Computed values

Within a photodiode's simulation (drift-diffusion, with HSE06's gap and AMSET on r2SCAN's bands), BiGa7Al24N32 (Cm) (wavelength: 405, thickness: 1000, diameter: 30, bias: 2, gap: HSE06, bands: semilocal) is found to have a PD bandwidth of 2.05 GHz, a QE at 405 nm of 100 %, a bandwidth-efficiency product (BEP) of 2.04 GHz and a saturation current density J_sat of 264.5 A/cm².